formula & symmetry & theory & quadrupole coupling size (Os) [MHz] & highest NQR line (Os) [MHz] \\
\hline
Cs3KOs2O8 & P-3m1 & r2SCAN & 33.8 & 16.9 \\